Calculated properties

gallium arsenide, Se dopant on an As site adjacent to the Ga vacancy, charge -1, spin 1/2, about Cs symmetry, nucleus: As with 4 Ga at 2.45 to 2.47 Å, 4.15 Å from the atom with the most spin, mean of 2 alike
functional: HSE06
remark: probably depends on the cell's size; the isotropic part lacks core polarization; in a test radical the isotropic part was over 25% off the all-electron value
⁷⁵As A-tensor principal value closest to zero: -1.20 MHz
⁷⁵As hyperfine principal component A2 (ordered by magnitude): -1.51 MHz
largest-magnitude principal value of the ⁷⁵As hyperfine tensor: 28.4 MHz